Computed values

Ba$_2$In$_3$Al$_5$ (P$\bar{4}$m2) by r²SCAN -> field gradient Vzz (Ba) 3.12 ×10²¹ V/m², field gradient's asymmetry (Ba) 0.14, quadrupole coupling size (Ba) 17.8 MHz, highest NQR line (Ba) 8.94 MHz
AgMgPt$_2$O$_6$ (Cmmm) by r²SCAN -> field gradient Vzz (Ag) 18.3 ×10²¹ V/m², field gradient's asymmetry (Ag) 0.31, field gradient Vzz (Mg) 1.55 ×10²¹ V/m², field gradient's asymmetry (Mg) 0.87, quadrupole coupling size (Mg) 7.47 MHz, highest NQR line (Mg) 2.02 MHz
KNaEuNbO$_5$ (P4/nmm) by r²SCAN -> field gradient Vzz (K) 2.08 ×10²¹ V/m², field gradient's asymmetry (K) 0.00, quadrupole coupling size (K) 3.03 MHz, highest NQR line (K) 1.51 MHz, field gradient Vzz (Na) 0.77 ×10²¹ V/m², field gradient's asymmetry (Na) 0.00
ZrGaAl$_6$ (Cmmm) by r²SCAN -> field gradient Vzz (Zr) 1.30 ×10²¹ V/m², field gradient's asymmetry (Zr) 0.87, quadrupole coupling size (Zr) 5.52 MHz, highest NQR line (Zr) 1.49 MHz, field gradient Vzz (Ga) -6.75 ×10²¹ V/m², field gradient's asymmetry (Ga) 0.16
CdThBr6 (R-3) by r2SCAN+rVV10 -> field gradient Vzz (Br) 17.5 ×10²¹ V/m², field gradient's asymmetry (Br) 0.39, quadrupole coupling size (Br) 130 MHz, highest NQR line (Br) 66.8 MHz
C$_{10}$H$_{20}$MoN$_2$O$_2$ (P$\bar{1}$) by r2SCAN+rVV10 -> field gradient Vzz (Mo) 30.1 ×10²¹ V/m², field gradient's asymmetry (Mo) 0.57, quadrupole coupling size (Mo) 16.0 MHz, highest NQR line (Mo) 4.54 MHz
C$_{14}$H$_{13}$AgBF$_4$N$_5$ (P$\bar{1}$) by r2SCAN+rVV10 -> field gradient Vzz (Ag) -21.9 ×10²¹ V/m², field gradient's asymmetry (Ag) 0.47, field gradient Vzz (B) -0.051 ×10²¹ V/m², field gradient's asymmetry (B) 0.78, quadrupole coupling size (B) 0.050 MHz, highest NQR line (B) 0.027 MHz
Zr$_2$Cu$_2$Zn (P4/mbm) by r²SCAN -> field gradient Vzz (Zr) -6.08 ×10²¹ V/m², field gradient's asymmetry (Zr) 0.79, quadrupole coupling size (Zr) 25.9 MHz, highest NQR line (Zr) 7.10 MHz, field gradient Vzz (Cu) -2.11 ×10²¹ V/m², field gradient's asymmetry (Cu) 0.86